First-principles data

magnesium mercury iodide MgHgI₂ (#166) | AM05 (remark: doubtful: it includes the strain energy of another functional's geometry) | formation energy -0.74 eV/atom
intermetallic AuAg₄ (#166) | HSE12s | calculated band gap Eg 0.00 eV